DFT results

BePb3S2Te2 (R3m)
functional: HSEsol
V/N: 32.2 Å³ per atom

MgPd5 (Cmmm, #65), at 3 GPa
functional: HSE
computed E_g: 0.00 eV

CaRhNiSi2 (I-4m2, #119)
functional: GGA-PBEsol
B_0: 124 GPa

zinc-blende ZnTe, -2.4% uniaxial strain along [110]
functional: RS-DDH
computed minimum direct band gap: 1.958 eV
experimental value: unstrained ZnTe (cubic, F-43m): band gap 2.25 eV (300 K)

MgAl2Se4 (I-42m, #121)
functional: TASK
average electron effective mass: 0.39 m0

Zn2Ge2P3Sb (C2)
functional: r²SCAN
V/N: 21.8 Å³ per atom

BaAg2HfSe4 (I222, #23)
functional: GGA-PBEsol
hole effective mass (harmonic mean over directions): 0.276 m0
Hill-averaged shear modulus G_H: 9.40 GPa
E_VRH: 25.93 GPa
ν_VRH: 0.379
aggregate compressional wave velocity V_P: 2.717 km/s
v_t (polycrystal): 1.200 km/s

Sn2TeMoS8 (P3m1, #156)
functional: mTASK
computed E_g: 0.00 eV

PtSSe (C2/m, #12)
functional: optPBE-vdW
remark: without LO-TO splitting
maximum zone-center phonon frequency (no LO-TO splitting): 312 cm-1

Sb2AsS2 (C2/m, #12), at 2 GPa
functional: HSE06+D3(BJ)
computed E_g: 0.20 eV

carbon (Fd-3m, #227), +3.38% shear strain between [001] and [110]
functional: HISS
computed E_g: 5.98 eV
experimental value: unstrained C (diamond, Fd-3m): band gap 5.4 eV (300 K)

hcp ruthenium metal, +2% uniaxial strain along [1-100], other dimensions held
functional: GFN1-xTB (tight binding)
remark: without LO-TO splitting
maximum zone-center phonon frequency (no LO-TO splitting): 187 cm-1

ordered Ni2Ge0.5Si0.5 (P4mm, #99)
functional: r²SCAN
V/N: 11.7 Å³ per atom

CaAuAl (P4/nmm)
functional: PET-MAD-S 1.6 (machine-learned potential)
lowest q = 0 optical phonon frequency ν_opt (minus sign if imaginary): 67.99 cm-1

ordered In1.5Ga0.5NAs (Cm, #8)
functional: PET-MAD-S 1.6+D3(BJ) (machine-learned potential)
θ_D from elastic constants: 308.5 K

CaRuNiSi2 (I-4m2, #119)
functional: MACE-MPA-0 (machine-learned potential)
remark: without LO-TO splitting
maximum zone-center phonon frequency (no LO-TO splitting): 326 cm-1

Na7NbO6 (R3, #146)
functional: evGW0@r2SCAN
computed E_g: 5.03 eV

Co4Ni4As3P (I4mm)
functional: GGA-PBEsol
ΔH_f: -0.36 eV/atom

tantalum mononitride (P-62m, #189)
functional: r²SCAN
out-of-plane (c-axis) ρλ product: 39.18 10⁻¹⁶ Ω m²

CdAlSbSe (R3m, #160), -1.2% biaxial strain in the (0001) plane
functional: r²SCAN
strain-induced change in total energy: 2.926 meV per atom
mean in-plane normal stress in the tension-positive convention: -1.287 GPa

ZrNi4Ag (F-43m, #216), +2.4% biaxial strain in the (001) plane
functional: LDA
V/N: 12.7 Å³ per atom

alpha-GeSe (Pnma), -1.5% biaxial strain in the (001) plane
functional: rVV10
lowest q = 0 optical phonon frequency ν_opt (minus sign if imaginary): 28.87 cm-1

TaV2N3 (R32, #155)
functional: PET-OMat-S (machine-learned potential)
lowest q = 0 optical phonon frequency ν_opt (minus sign if imaginary): 289.9 cm-1

WTi (Fd-3m, #227)
functional: MS-B86bl
N(E) within ~0.2 eV of E_F: 1.487 states/eV per atom